Formula, Space group, System, Functional, Formation energy [eV]
NaCd₂GaO₄, I4̄2m, "V_Na (q = 0) defect, 40-site supercell, all Δμ = 0 relative to the elemental phases", PBEsol, 4.22